DFT results

## matlockite-type CaHCl
AFQMC on cohesion (against r2SCAN+rVV10) results
AFQMC correction to the cohesive energy: -0.18 eV atom⁻¹

## monoclinic SbO(AsO4) (space group C2/c)
AFQMC on cohesion (against r2SCAN) results
AFQMC correction to the cohesive energy: 0.00 eV atom⁻¹

## alpha-LiNH2 (space group I-4)
AFQMC on cohesion (against r2SCAN) results
AFQMC correction to the cohesive energy: 0.05 eV atom⁻¹

## tetragonal PbF4 (space group I4/mmm)
AFQMC on cohesion (against r2SCAN) results
AFQMC correction to the cohesive energy: 0.06 eV atom⁻¹

## rhombohedral Li2BeTeBr2 (space group R3m)
AFQMC on cohesion (against r2SCAN) results
AFQMC correction to the cohesive energy: 0.07 eV atom⁻¹

## monoclinic Mg2TeO5 (space group C2/c)
AFQMC on cohesion (against r2SCAN) results
AFQMC correction to the cohesive energy: -0.05 eV atom⁻¹

## matlockite-type SrBrF (space group P4/nmm)
AFQMC on cohesion (against r2SCAN) results
AFQMC correction to the cohesive energy: 0.00 eV atom⁻¹

## Pb2TeO6 (space group P312)
AFQMC on cohesion (against r2SCAN) results
AFQMC correction to the cohesive energy: 0.10 eV atom⁻¹

## hexacelsian (BaAl2Si2O8) (space group P-3)
AFQMC on cohesion (against r2SCAN) results
AFQMC correction to the cohesive energy: -0.02 eV atom⁻¹

## CaBePF (space group P4/nmm)
AFQMC on cohesion (against r2SCAN) results
AFQMC correction to the cohesive energy: -0.15 eV atom⁻¹

## rocksalt AgBr
AFQMC on cohesion (against r2SCAN) results
AFQMC correction to the cohesive energy: 0.09 eV atom⁻¹

## rocksalt RbH
AFQMC on cohesion (against r2SCAN+rVV10) results
AFQMC correction to the cohesive energy: -0.02 eV atom⁻¹

## B3 BeS
AFQMC on cohesion (against r2SCAN) results
AFQMC correction to the cohesive energy: -0.01 eV atom⁻¹

## delafossite AgInO2 (space group R-3m)
AFQMC on cohesion (against r2SCAN) results
AFQMC correction to the cohesive energy: 0.02 eV atom⁻¹

## orthorhombic CsB3H8 (space group Cmcm)
AFQMC on cohesion (against r2SCAN) results
AFQMC correction to the cohesive energy: -0.05 eV atom⁻¹

## tetragonal Li2MgSiO4 (space group I-4)
AFQMC on cohesion (against r2SCAN) results
AFQMC correction to the cohesive energy: 0.03 eV atom⁻¹